DFT results

We ran HSE on a Ga atom (bonded to 3 O at 1.83 to 1.92 Å and 1 N at 1.91 Å; bonded to the added N; 0.5 Å into the amorphous InGaZn4O7 from the interface) at an O vacancy with added NH (charge 0; 1.2 Å into the amorphous InGaZn4O7 from the interface) in a stack of a-HfO₂ on a-InGaZn₄O₇ (remark: one small model of the interface) and found that its ground-state intrinsic atomic orbital charge q_IAO of Ga is 0.90 e.
When a Ga atom (bonded to 4 N at 1.93 to 1.96 Å; 0.8 Å into the Al0.25Ga0.75N from the interface at the metal face (0001) of Al0.25Ga0.75N) in a stack of Si3N4 on the polar faces of Al0.25Ga0.75N is calculated with HSE (remark: one small model of the interface), the ground-state intrinsic atomic orbital charge q_IAO of Ga is 0.86 e.
We ran HSE on a Ga atom (bonded to 4 N at 1.95 to 1.96 Å; 6.1 Å into the Al0.25Ga0.75N from the interface at the N face (000-1) of GaN) in a stack of coherent epitaxial film of Al₀.₂₅Ga₀.₇₅N on the (0001) surface of GaN (remark: one small model of the interface; the alloy is an ordered stand-in) and found that its ground-state intrinsic atomic orbital charge q_IAO of Ga is 0.85 e.
When a Ga atom (bonded to 1 O at 1.93 Å and 3 As at 2.43 to 2.61 Å; bonded to the added O; 2.1 Å into the In0.5Ga0.5As from the interface) at O on As's site with added H (charge +2; 3.0 Å into the In0.5Ga0.5As from the interface) in a stack of Al₂O₃ on the As-terminated In₀.₅Ga₀.₅As(001) surface is calculated with HSE (remark: one small model of the interface; the alloy is an ordered stand-in), the ground-state intrinsic atomic orbital charge q_IAO of Ga is 0.44 e.
We ran HSE on a Ga atom (bonded to 4 O at 1.81 to 1.87 Å; 1.0 Å into the amorphous In3GaZn2O8 from the interface) in a stack of a-HfO₂ on a-In₃GaZn₂O₈ (remark: one small model of the interface) and found that its ground-state intrinsic atomic orbital charge q_IAO of Ga is 1.03 e.
We ran HSE on a Ga atom (bonded to 4 O at 1.79 to 1.88 Å; 1.1 Å into the amorphous InGaZnO4 from the interface) in a stack of a-HfO₂ on a-InGaZnO₄ (remark: one small model of the interface) and found that its ground-state intrinsic atomic orbital charge q_IAO of Ga is 1.02 e.
We ran HSE on a Ga atom (bonded to 3 O at 1.78 to 1.92 Å and 1 N at 1.97 Å; 2.5 Å from the defect's centre; 1.2 Å into the amorphous SiO2 from the interface at the N face (000-1) of GaN) at interstitial H (charge +1; 3.6 Å into the amorphous SiO2 from the interface at the N face (000-1) of GaN) in a stack of slab of GaN with SiO₂-covered polar faces (remark: one small model of the interface) and found that its ground-state intrinsic atomic orbital charge q_IAO of Ga is 1.11 e.